First-principles data

[HSE] alpha-alumina, O_i defect, charge +2, spin 1, about C1 symmetry, nucleus: Al with 6 O at 1.77 to 1.94 Å, 1.87 Å from the atom with the most spin (remark: a lower, rearranged state exists; the ground state is unsure; the isotropic part lacks core polarization): principal ²⁷Al hyperfine coupling of smallest magnitude = -7.96 MHz, intermediate-magnitude principal value of the ²⁷Al hyperfine tensor = -12.4 MHz, aluminum-27 A-tensor principal value with the largest magnitude = -12.6 MHz
[HSE] 2H-aluminum nitride, nearest-neighbor v_Al–H_i pair, charge -1, spin 1/2, about Cs symmetry, nucleus: Al with 4 N at 1.87 to 1.90 Å, 1.87 Å from the atom with the most spin (remark: the isotropic part lacks core polarization): principal ²⁷Al hyperfine coupling of smallest magnitude = -25.6 MHz, intermediate-magnitude principal value of the ²⁷Al hyperfine tensor = -28.8 MHz, aluminum-27 A-tensor principal value with the largest magnitude = -29.4 MHz